Calculated properties

formula; case; functional; remark; result
organosilicate glass (SiCOH) with CH2 as a quarter of its bridges (modelled as Si32C16O48H32); one H2 molecule, at one cell's bottleneck, centred 1.87 Å from the nearest atom of the undisturbed glass, closest contact H to H 1.93 Å, at the transition state; r2SCAN+rVV10; the glass is a bond-switching model; "molecular Bader charge 0.00 e; intramolecular bond distance 0.743 Å; maximum host-atom displacement 0.28 Å; host strain energy 0.03 eV"
organosilicate glass (SiCOH) with CH3/Si = 2/3 (Si27C18O45H54 model); one CO2 molecule, saddle-point configuration at one amorphous cell's bottleneck, nearest atom 1.94 Å from the bottleneck center in the gas-free matrix, minimum penetrant–matrix distance O–H 2.41 Å; r2SCAN+rVV10; "the glass is a bond-switching model; what the saddle joins is unconfirmed; the top is approximate, as no saddle converged"; "molecular Bader charge -0.02 e; greatest distance between bonded atoms of the molecule 1.169 Å; maximum host-atom displacement 1.29 Å; host strain energy 0.14 eV"
a-SiCN:H with 39 at.% H (modeled as Si36N22C28H54); one H2 molecule, most stable site in a single supercell, center 2.59 Å from the nearest unperturbed host atom, shortest guest–host distance d(H–H) = 2.61 Å, static; r2SCAN+rVV10; the glass is a bond-switching model; "molecular Bader charge 0.00 e; intramolecular bond distance 0.749 Å; maximum host-atom displacement 0.03 Å; host strain energy 0.00 eV"
Si32P4O74 model of phosphosilicate glass with one phosphorus atom per eight silicon atoms; one triplet O2 molecule, at one cell's bottleneck, in a ring of 9 Si, 1 P and 10 O atoms, centred 2.18 Å from the nearest atom of the undisturbed glass, closest contact O to O 2.55 Å, at the transition state; r2SCAN+rVV10; "the glass is a bond-switching model; the search can miss sites where the gas takes an electron or reacts"; "molecular Bader charge -0.05 e; proportion of the isolated molecule's spin that remains localised on it 0.98; intramolecular bond distance 1.225 Å; maximum host-atom displacement 0.48 Å; host strain energy 0.29 eV"
normal-density SiO2 continuous random network generated by bond switching; one NH3 molecule, site of lowest insertion energy in one supercell, nearest atom of the unperturbed glass 2.28 Å from its center, tightest contact N–Si 2.03 Å, thermal motion neglected; r2SCAN+rVV10; the glass is a bond-switching model; "molecular Bader charge 0.07 e; greatest distance between bonded atoms of the molecule 1.023 Å; maximum host-atom displacement 0.38 Å; host strain energy 1.01 eV"
borophosphosilicate glass with three B and two P to 14 Si (modelled as Si28B6P4O75); one HCl molecule, at one cell's bottleneck, in a ring of 7 Si, 2 B and 9 O atoms, centred 2.1 Å from the nearest atom of the undisturbed glass, closest contact H to O 1.95 Å, at the transition state; r2SCAN+rVV10; "the glass is a bond-switching model; for the intact gas, which may also react with the glass; the top is approximate, as no saddle converged"; "molecular Bader charge 0.01 e; intramolecular bond distance 1.290 Å; maximum host-atom displacement 0.88 Å; host strain energy 0.49 eV"
organosilicate glass (SiCOH) with CH3/Si = 1 (Si22C22O33H66 model); one H2O molecule, site of lowest insertion energy in one supercell, nearest atom of the unperturbed glass 1.33 Å from its center, tightest contact H–O 1.87 Å, thermal motion neglected; r2SCAN+rVV10; the glass is a bond-switching model; "molecular Bader charge -0.02 e; greatest distance between bonded atoms of the molecule 0.974 Å; maximum host-atom displacement 3.13 Å; host strain energy 0.04 eV"
low-k organosilicate glass (SiCOH) with a 1:3 CH3:Si ratio (Si30C10O55H30 supercell); one HCl molecule, site of lowest insertion energy in one supercell, nearest atom of the unperturbed glass 2.85 Å from its center, tightest contact H–O 1.98 Å, thermal motion neglected; r2SCAN+rVV10; the glass is a bond-switching model; "molecular Bader charge -0.02 e; intramolecular bond distance 1.293 Å; maximum host-atom displacement 0.16 Å; host strain energy 0.02 eV"